Simulation summary

According to PBE0-D3(BJ) on r²SCAN+rVV10 geometries, the reaction La-O + H2 → La-H + H-O of one molecule with one La-O bond in LaAlO₃ in non-crystalline form (for cleavage of one typical La–O bond of length 2.68 Å, La center bound to 6 O, departing O bound to 1 Al and 3 La, angles at O of 92°, 100° and 141° to the bond) (remark: a learned potential made the glass) has a theoretical Γ-point band gap of the cell before the molecule is introduced of 5.87 eV and a theoretical cell bandgap at the Γ point with the molecule adjacent, prior to reaction of 5.83 eV.
According to PBE0-D3(BJ) on r²SCAN+rVV10 geometries, the reaction Te-O + HF → Te-F + H-O of one molecule with one Te-O bond in TeO₂ in non-crystalline form (single 2.13 Å bond picked for low TS energy, attacked Te 4-fold coordinated by O, leaving O 2-fold coordinated by Te, bond angle at that O 112°) (remark: a learned potential made the glass; the molecule splits at another bond first) has a theoretical product-state energy gap of the cell at the Gamma point of 4.64 eV.
At the PBE0-D3(BJ) on r²SCAN+rVV10 geometries level, the reaction Si-N + CH3OH → Si-OCH3 + H-N of one molecule with one Si-N bond in amorphous SiOCN with 11% H (modelled as Si40O40N18C10H14) (at one 1.72 Å bond picked for a low transition state, with the attacked Si bonded to 1 O and 3 N, and the leaving N to 1 H and 2 Si at angles of 116° and 116° to the bond) (remark: the glass is a bond-switching model) shows a theoretical Γ-point band gap of the cell before the molecule is introduced of 6.04 eV and a theoretical cell bandgap at the Γ point with the molecule adjacent, prior to reaction of 6.07 eV.
According to PBE0-D3(BJ) on r²SCAN+rVV10 geometries, the reaction Se-Se + H2O → Se-OH + H-Se of one molecule with one Se-Se bond in As₂Se₃ in non-crystalline form (at one 2.36 Å bond picked for a low product, with the attacked Se bonded to 1 Se and 1 As, and the leaving Se to 1 Se and 1 As at an angle of 108° to the bond) (remark: a learned potential made the glass; the highest of 2 saddles; a higher saddle may lie on the way) has a theoretical band gap Eg at Γ for the transition structure of 2.20 eV.
According to r²SCAN+rVV10, the reaction Sn-O + H2O → Sn-OH + H-O of one molecule with one Sn-O bond in ZnSnO₃ in non-crystalline form (single site picked for low TS energy, d(Sn–O) = 2.15 Å, attacked Sn coordination 6 O, leaving O coordination 2 Sn + 1 Zn, angles to the bond at that O = 102°, 103°) (remark: a learned potential made the glass) has a theoretical Γ-point band gap of the cell before the molecule is introduced of 1.22 eV and a theoretical cell bandgap at the Γ point with the molecule adjacent, prior to reaction of 1.30 eV.
At the r²SCAN+rVV10 level, the reaction P-O + HCl → P-Cl + H-O of one molecule with one P-O bond in BPSG with an atomic ratio B:P:Si = 3:2:14 (modeled as Si₂₈B₆P₄O₇₅) (at one 1.58 Å bond selected for low product energy, attacked P coordinated by 4 O, leaving O by 1 P and 1 Si, P–O–Si angle 122°) (remark: the glass is a bond-switching model) shows a theoretical Γ-point band gap of the cell before the molecule is introduced of 5.61 eV.
At the PBE0-D3(BJ) on r²SCAN+rVV10 geometries level, the reaction B-N + HBr → B-Br + H-N of one molecule with one B-N bond in trigonally bonded (sp²) a-BN (a single typical 1.44 Å bond between the attacked B (bound to 3 N) and the leaving N (bound to 3 B, angles to the bond 110° and 119°)) (remark: the glass is a bond-switching model) shows a theoretical Γ-point band gap of the cell before the molecule is introduced of 4.03 eV, a theoretical cell bandgap at the Γ point with the molecule adjacent, prior to reaction of 4.08 eV and a theoretical product-state energy gap of the cell at the Gamma point of 4.02 eV.
According to PBE0-D3(BJ) on r²SCAN+rVV10 geometries, the reaction Si-O + HBr → Si-Br + H-O of one molecule with one Si-O bond in amorphous SiO2 of ordinary density, built by bond switching (at one 1.6 Å bond picked as typical, with the attacked Si bonded to 4 O, and the leaving O to 2 Si at an angle of 155° to the bond) (remark: the glass is a bond-switching model; the attacked bond doesn't fully break) has a theoretical band gap Eg at Γ for the transition structure of 6.00 eV and a theoretical product-state energy gap of the cell at the Gamma point of 6.49 eV.